Relaxed structures from a DFT study of the aqueous cleavage of the Si-H bond of Si(SiH3)3-H (a cluster model of silicon) by HF2⁻; no further explicit waters

They can include metastable forms and fragments. Learned potentials proposed many of the starting structures.

The reactants' complex (2 F, 11 H and 4 Si atoms, charge -1, singlet), relaxed in B3LYP-D4 in a continuum of water:
17
pbc="F F F"
Si 1.091 -0.654 1.793
Si 0.863 0.757 -0.063
Si 0.955 -0.38 -2.111
Si -1.133 1.978 0.075
H 1.972 1.76 -0.03
F -0.818 -1.795 -0.176
F -2.832 -1.901 0.895
H 1.688 -1.966 1.435
H 2.012 -0.015 2.78
H -0.198 -0.873 2.497
H 1.826 0.379 -3.056
H -0.379 -0.486 -2.752
H 1.545 -1.736 -1.975
H -1.219 2.719 1.364
H -2.313 1.081 -0.021
H -1.219 2.974 -1.028
H -1.842 -1.841 0.372

The products' complex (2 F, 11 H and 4 Si atoms, charge -1, singlet), relaxed in B3LYP-D4 in a continuum of water:
17
pbc="F F F"
Si -0.922 0.646 -1.87
Si 0.31 0.235 0.088
Si 2.168 1.585 0.588
Si -0.007 -1.767 1.276
H -3.154 -0.81 0.3
F -0.793 1.174 1.125
F 1.463 -0.735 -0.99
H -1.329 -0.629 -2.53
H -0.095 1.382 -2.872
H -2.167 1.446 -1.676
H 1.896 2.708 1.533
H 3.271 0.778 1.191
H 2.737 2.197 -0.649
H 1.283 -2.249 1.853
H -0.975 -1.685 2.408
H -0.488 -2.858 0.378
H -3.199 -1.42 -0.153

An intermediate (2 F, 11 H and 4 Si atoms, charge -1, singlet), relaxed in B3LYP-D4 in a continuum of water:
17
pbc="F F F"
Si -0.221 -2.189 -0.851
Si -0.212 0.141 -0.67
Si 1.86 1.221 -0.686
Si -1.958 1.136 0.522
H 0.297 -0.26 0.907
F -0.733 0.545 -2.296
F 0.943 -0.469 3.031
H -0.634 -2.743 -2.175
H 1.139 -2.733 -0.566
H -1.14 -2.78 0.164
H 2.954 0.243 -0.418
H 2.217 1.926 -1.954
H 1.92 2.24 0.402
H -3.012 1.802 -0.3
H -2.651 0.119 1.365
H -1.423 2.172 1.453
H 0.652 -0.372 2.074
